First-principles data

HSE06 (our DFT code, unrelaxed, k points: 2) gives a-Ti0.33(Si,Ge)0.67/Si0.5Ge0.5 contact sample no. 3 with P_Ge at film site no. 3 (4 Ti + 2 Si coordination) a segregation energy from the bulk of -1.06 eV and a shift of the electron barrier of -0.153 eV.

HSE06 + SOC gives the Si/amorphous Pt0.50Si0.50 interface (sample 2) with Sb in place of Si at site 1 of layer 1 (neighboring atoms: 2 Pt and 2 Si) a segregation energy from the bulk of -1.01 eV and a shift of the electron barrier of -0.158 eV.

HSE06 + SOC gives Se for Si in plane 2 (site 2, with 4 Si as neighbours) at a contact of amorphous Ni0.50Si0.50 on Si, sample 4 a segregation energy from the bulk of -1.65 eV and a shift of the electron barrier of -0.651 eV.

r2SCAN (VASP, unrelaxed, cells: 2) predicts that the phosphorus dopant replacing silicon at site 7 of atomic plane 4 (coordinated by 4 Si) at the interface between silicon and amorphous Ti0.50Si0.50, wide sample 5 has a segregation energy from the bulk of -0.42 eV and a shift of the electron barrier of -0.497 eV.

r2SCAN (VASP, relaxed, k points: 4) gives interstitial C in the amorphous film of an a-Ti0.50Si0.50/Si contact (site 3, 1 Ti and 3 Si neighbors, sample 1) a segregation energy from the bulk of -0.08 eV, a shift of the electron barrier of 0.018 eV and a volume added by the dopant of 5.32 Å³.

r2SCAN (our DFT code, unrelaxed, k points: 2) predicts that S for Si in plane 2 (site 1, with 4 Si as neighbours) at a contact of amorphous Ti0.50Si0.50 on Si, sample 14 has a segregation energy from the bulk of -1.37 eV and a shift of the electron barrier of -0.280 eV.

HSE06 + SOC gives Al for Ge in plane 4 (site 3, with 1 Ge and 3 Si as neighbours) at a contact of amorphous Ti0.50(Si,Ge)0.50 on Si0.5Ge0.5, sample 4 a segregation energy from the bulk of -0.51 eV and a shift of the electron barrier of 0.559 eV.

HSE06 + SOC gives sample 1 of an amorphous Co0.50Si0.50 contact on Si with the C dopant next to 3 Si at void site 1 of the film a segregation energy from the bulk of -1.15 eV and a shift of the electron barrier of -0.100 eV.